DFT results

- Mo (Im-3m), (100) cleavage with Zr replacing Mo atoms at the fracture plane, 2.52 Zr per nm² or 1 per 4 primitive cells of the plane, neutral cell, cut between atomic planes 1.58 Å apart: PBEsol on rescaled r2SCAN geometries (remark: the same calculation in r2SCAN missed its lab check; may be of another magnetic state) segregation energy per Zr atom from the bulk to the relaxed fracture surface (negative for an embrittler) -1.14 eV, relative change in relaxed work of separation with respect to the pure crystal -6.6 %